In2CS (I-42d)
functional: PET-OMat-S+D3(BJ) (machine-learned potential)
wavenumber of the lowest-lying optical phonon at the Brillouin zone centre (negative if imaginary): 68.86 1/cm